hybrid DFT (HSE06) predicts that a Li interstitial defect neighboring the Si vacancy in alpha-quartz silica (charge -2, spin 1/2, about C1 symmetry, nucleus: O with 2 Si at 1.61 to 1.64 Å, 2.62 Å from the atom with the most spin) (remark: HSE06, which gave the structure, may spread the hole too far) has a principal ¹⁷O hyperfine value (smallest in size) of -9.39 MHz, a principal ¹⁷O hyperfine value (middle in size) of -9.62 MHz, a principal ¹⁷O hyperfine value (largest in size) of -16.8 MHz and a core-polarization part of the isotropic ¹⁷O hyperfine coupling of 1.58 MHz.
DFT (r2SCAN) gives a Ga atom (bonded to 4 O; 3.12 Å from the defect) at an O vacancy holding one H (charge +1; as H on metal; the missing O was bonded to 2 In and 1 Zn; nearest metals Zn at 2.1 Å, In at 2.1 Å, In at 2.1 Å, Ga at 3.0 Å and Zn at 3.5 Å) in melt-quenched amorphous InGaZnO₄ (quench rate 3 K/ps) (remark: such values missed their lab check; a learned potential made the glass) a quadrupole coupling C_Q of ⁷¹Ga of -20.7 MHz and a field-gradient asymmetry η of 0.26.